In diffusion along the Σ7 (21-30)[0001] symmetric tilt grain boundary in hcp Ru
functional: PBEsol
remark: the same calculation in r2SCAN missed its lab check
segregation energy from the energetically most favorable site in bulk ruthenium (negative if exothermic): -1.85 eV